Simulation summary

rev-vdW-DF2 predicts that HfF4 on the bare copper (111) surface (molecular adsorption, coverage 1.14 nm⁻²) has a d_min(Hf_ads-Cu_surf) of 3.02 Å.